Computed values

C5H8BrIN2OTe [P-1]; rVV10 (remark: without LO-TO splitting); highest zone-center phonon: 3272 cm-1
LuF3 (lutetium trifluoride) [P6_3/m]; PBEsol+U; volume: 12.5 Å³/atom
InSe (indium(II) selenide) [P6_3/mmc], wurtzite-type initial configuration; rVV10; density of states within about 0.2 eV of the Fermi level: 0.563 states/eV per atom; mean Fermi velocity: 5.655 10⁵ m/s; elastic constant C11: 33.14 GPa; elastic constant C12: 47.33 GPa; elastic constant C13: 23.61 GPa; elastic constant C33: 85.65 GPa
RbLi2BrCl2 [Immm], +0.8% strain applied along the [010] axis; N12-SX (remark: doubtful); hole mass (harmonic mean over directions): 1.516 m_e
HfCoPdIn [P4_2/mmc]; r2SCAN meta-GGA (remark: doubtful); magnetic moment: 0.36 μB/atom
AgMnTe2 [Cm]; DFT (PBEsol); density of states within about 0.4 eV of the Fermi level: 0.534 states/eV per atom; largest spin moment on one atom: 3.349 μB
Ta4TiPt3 [Cmmm]; r2SCAN meta-GGA; density of states within about 0.2 eV of the Fermi level: 0.654 states/eV per atom
ordered Cd0.8Hg0.2O [C2/m]; OFR2; computed band gap: 0.00 eV